{"formula": "LuAl3", "sg": "Pm-3m, #221", "case": "antisite disorder, long-range order parameter 0.00, where 1 is ordered and 0 random", "xc": "LDA on PBEsol geometries", "remark": "the lattice partly rebuilt itself on relaxing; a cell changed shape, which a film might not allow", "density of states at the Fermi level [states/(eV atom)]": 0.48, "energy above the perfect crystal [eV/atom]": 0.235}
{"formula": "one magnesium atom incorporated on the cobalt sublattice of CoSi at 4.3 Å below the Co/Si-terminated (100) face", "xc": "r2SCAN+rVV10 on rescaled rev-vdW-DF2 geometries", "remark": "the same calculation in rev-vdW-DF2 missed its lab check on pure metals; the slab may have a lower magnetic state; the clean slab may be magnetic", "substitution energy (Mg taken from solid Mg, Co returned to ferromagnetic solid Co) [eV]": 2.31}
{"formula": "InAs (indium(III) arsenide)", "case": "Sb on the In site (SbIn), with the pure elements as reservoirs", "xc": "r2SCAN+rVV10 with HSE06 band edges", "remark": "not checked against measurements", "formation energy with Fermi level in mid gap [eV]": 1.32, "most stable charge with Fermi level in mid gap [e]": 2}
{"formula": "polar orthorhombic (Pca21) HfO2 with Te on 3.12% of the cation sites", "case": "stress-free, one quasi-random Hf31TeO64 cell", "xc": "r²SCAN", "mean static permittivity (at fixed strain)": 22.5, "static permittivity along the long axis a (at fixed strain)": 20.5, "static permittivity along b (at fixed strain)": 24.4, "static permittivity along the polar axis c (at fixed strain)": 22.4}
{"formula": "polar o-phase (Pca21) ZrO2 (001) film with 2 layers of metal ions and vacuum on both sides", "case": "polar axis c, with 2 × (O replaced by 2 F) on each face per 27 Å² cell, faces named by its polarization as cut", "xc": "r2SCAN+rVV10", "remark": "not checked against measurements; the film left that phase as it relaxed, and what it became depends on the search", "spacing between cation layers 1 and 2 (counted from the polarization's positive face) [Å]": 2.821}
{"formula": "amorphous mixed oxide of indium, gallium and zinc in the atomic proportions 2:1:2", "case": "O atom (bonded to 2 In and 1 Ga at 1.86 to 2.05 Å), defect-free, quenched sample 1", "xc": "HSE06 on r2SCAN geometries", "remark": "such values missed their lab check; a learned potential made the glass", "quadrupole coupling C_Q of ¹⁷O [MHz]": 5.60}
{"formula": "amorphous Si3N4 with 4.3 NH2 and 4.3 NH per nm², carrying the product of N-H* + Mo(NMe2)4 → N-Mo(NMe2)3* + HNMe2", "case": "reaction Mo(NMe2)3* + H2 → MoH(NMe2)2* + HNMe2, 1.16 nm² cell", "xc": "r2SCAN+rVV10", "remark": "one patch of a glass that a learned potential made; the reference surface relaxed to a lower form; the slab has a lower form", "H-N distance at the transition state (a bond that the reaction forms) [Å]": 1.32, "Mo-H distance at the transition state (a bond that the reaction forms) [Å]": 1.92, "H-H distance at the transition state (a bond that the reaction breaks) [Å]": 1.01, "Mo-N distance at the transition state (a bond that the reaction breaks) [Å]": 2.10, "lower bound on the transition state's imaginary frequency [cm-1]": 1146, "zero-point correction to the transition-state energy (relative to the separated reactants) [eV]": 0.12}
{"formula": "the gas-phase dissociation As2 → As + As", "case": "parent molecule: diarsenic", "xc": "CCSD(T)//ωB97X-D3(BJ)", "remark": "not checked against measurements", "bond dissociation energy at 0 K [eV]": 3.66}